FeLiPO4 in I-4, FM state by r2SCAN => formation energy -2.19 eV/atom [observed: FeLiPO4 (triphylite, Pnma): formation enthalpy = -1616 kJ/mol (298 K)]